We ran GGA-PBEsol on ordered Zn0.25Cd0.75O (space group #221) (remark: doubtful: the cell and its end members may not have kept one structure) and found that its energy of mixing from ZnO and CdO in the Fm-3m structure is 70.29 meV/atom.